Calculated properties

compound, space group, theory, MAE/V [MJ/m³], magnetic anisotropy ΔE [meV per magnetic atom]
AlCo4Ge3, R3, r2SCAN+SOC, -0.093, -0.014
CoFe3Pt4, Pmma, r2SCAN+SOC, 0.36, 0.061